Calculated properties

DFT-PBEsol predicts that a neutral Al-on-Pt antisite in Rh2PtAl in I-4m2 (32-atom cell) has a D(E) averaged from about 0.4 eV below to about 0.4 eV above E_F of 0.920 states/eV per atom. r2SCAN+SOC predicts that a neutral Zn vacancy (VZn) in orthorhombic ScZnSn in Pnma (24-atom simulation cell) has a D(E) averaged from about 0.4 eV below to about 0.4 eV above E_F of 0.495 states/eV per atom. r2SCAN+rVV10 gives a neutral Co vacancy (VCo) in rhombohedral Ru₂CoNi₂Al₃ in R3m (32-atom simulation cell) a D(E) averaged from about 0.4 eV below to about 0.4 eV above E_F of 0.466 states/eV per atom, a spin polarization around the Fermi energy of -33.13 %, a total spin magnetic moment of the cell of 10.28 μ_B and a maximum local spin moment of 2.232 μ_B. SG4 predicts that a neutral Sn antisite on the Ga site (SnGa) in tetragonal La₅Ga₂Sn in I4/mcm (32-atom simulation cell) has a D(E) averaged from about 0.4 eV below to about 0.4 eV above E_F of 1.155 states/eV per atom. DFT (r2SCAN) gives tetragonal VNi₄Si₃ in P4/mmm a D(E) averaged from about 0.4 eV below to about 0.4 eV above E_F of 0.590 states/eV per atom. DFT-PBEsol gives V substituting for Nb (next to 2 Mo, 4 Nb and 8 Ti) in Ti5Nb5Mo2 in C2/m (6.67% V) a D(E) averaged from about 0.4 eV below to about 0.4 eV above E_F of 1.437 states/eV per atom. hybrid DFT (HSE06) gives Si-site Ge (GeSi) (next to 6 Hf, 2 Pd and 1 Si) in orthorhombic Hf₃Pd₄Si₄ in Immm (dopant: Ge, 25%) a D(E) averaged from about 0.4 eV below to about 0.4 eV above E_F of 0.220 states/eV per atom. DFT-PBEsol gives Te-site P (P_{Te}) (6-fold site) in a sheet of VTe₅ (site fraction 1/30) a D(E) averaged from about 0.4 eV below to about 0.4 eV above E_F of 0.487 states/eV per atom, a spin polarization around the Fermi energy of 32.06 %, a total spin magnetic moment of the cell of 5.494 μ_B and a maximum local spin moment of 1.158 μ_B.